Simulation summary

At the r²SCAN level, PbSbO2I [P4/mmm] shows a magnetic moment of 0.00 μ_B/atom.
According to r²SCAN, MnPtBe [P63/mmc] has a magnetic moment of 0.00 μ_B/atom.
According to r²SCAN+U, Bi4NiCoO8 [P-4] has a magnetic moment of 0.00 μ_B/atom.
At the PBE level, the Co-Pt compound CoPt [Pnma] shows a magnetic moment of 1.17 μ_B/atom. Experimentally, CoPt (L1_0, P4/mmm) has a saturation moment per atom of 0.95 μB (sample only partially ordered, neutron diffraction).
At the r²SCAN+rVV10 level, RbAlGe2O6 [P-31m] shows a magnetic moment of 0.00 μ_B/atom.
According to r²SCAN, AgFeO3 [R-3c] has a magnetic moment of 0.86 μ_B/atom.
At the r²SCAN level, the Mn-Fe-Pt compound Mn2FePt [Immm] shows a magnetic moment of 0.00 μ_B/atom.
At the r²SCAN+rVV10 level, the Ti-Os-Be compound Ti2Os2Be [I4/mmm] shows a magnetic moment of 0.23 μ_B/atom.
According to r²SCAN, Cs2CdGe (cesium cadmium germanide) [P63/mmc] has a magnetic moment of 0.00 μ_B/atom.
According to HSEsol, K2Nb3Cl9 (potassium niobium chloride) [C2/m] has a magnetic moment of 0.00 μ_B/atom.
According to r²SCAN+rVV10, Li3GdF6 (lithium gadolinium fluoride) [P21/m] (remark: the magnetic order is undecided) has a magnetic moment of 0.70 μ_B/atom.
According to rev-vdW-DF2, Lu4N2Se3 [C2/m] has a magnetic moment of 0.00 μ_B/atom.